Simulation summary

DyCoB [P4/nmm] / r2SCAN+rVV10 / interlayer sliding barrier: 25.12 meV/Å^2 / sliding barrier ΔE$_{slide}$ (larger value if there are two inequivalent gaps): 25.12 meV/Å^2
ScSnO(1 0 3) [P4/nmm] / PBEsol / surface energy: 0.88 J/m2
Y$_2$IrGa$_3$(2 0 $\bar{1}$) [Cm] / r2SCAN+rVV10 / surface energy: 1.22 J/m2
Dy$_2$MgSi$_2$(2 0 1) [P4/mbm] / r²SCAN / surface energy: 1.35 J/m2
AgPdO2 [Pmmm] / r²SCAN / ΔH$_f$: -0.41 eV atom⁻¹
InGaSnO$_5$ [P2/m] / HSE06 / calculated bandgap energy: 3.26 eV
Al$_{32}$Sb$_{16}$AsP$_{15}$ [I$\bar{4}$] / HSEsol / calculated band gap with SOC: 1.60 eV / crystallographic density D$_x$: 3.60 g/cm³ / energy relative to competing phases: 34 meV/atom
Ni$_6$ZnGa$_8$(0001) [R$\bar{3}$], slab: large / BEEF-vdW, on RPBE's structures / energy of adsorption E$_{ad}$ of hydrogen at the BEEF-vdW level: -0.03 eV / CO adsorption energy (BEEF-vdW): -0.83 eV / ΔE_H* − ΔE_CO* (BEEF-vdW): 0.80 eV
Mo$_3$Fe$_3$C(1 1 0) [Fd$\bar{3}$m] / r²SCAN / surface energy: 2.80 J/m2
barium thiocyanate [C2/c] / G₀W₀@r2SCAN / calculated QP gap at the G0W0 level: 6.58 eV
δ-tantalum(III) nitride / r²SCAN / crystallographic density D$_x$: 15.24 g/cm³ / energy relative to competing phases: 397 meV/atom / cohesive energy: 7.33 eV atom⁻¹ / total DOS at the Fermi energy: 0.37 per eV per atom [observed: density 15.6 g/cm³ (δ, fcc); TaN (hexagonal, P-62m): cohesive energy 7.8 eV per atom (atomization enthalpy at 298 K, thermochemical cycle)]
HfTaN [P$\bar{3}$m1] / r²SCAN / shear elastic modulus: 115 GPa / elastic modulus: 298 GPa
BSe [R-3m] / r²SCAN / incompressibility: 38 GPa
La$_2$InO$_2$ [I4/mmm] / r2SCAN+rVV10 / incompressibility: 58 GPa
Hf$_5$Sn$_2$N$_3$ [R$\bar{3}$m] / r²SCAN / shear elastic modulus: 101 GPa / elastic modulus: 255 GPa
Zn$_3$WN$_4$ [Pmn2$_1$] / r2SCAN+rVV10 / ΔH$_f$: -0.45 eV atom⁻¹